Calculated properties

Crystal, Space group, Method, Result
P2YZr, No. 166, HSE06, minimum optical phonon frequency ω_min at the Γ point (imaginary modes negative) 146.3 cm-1
Al3Ti2W, No. 164, WC, density of states within about 0.2 eV of the Fermi energy 0.362 states/eV per atom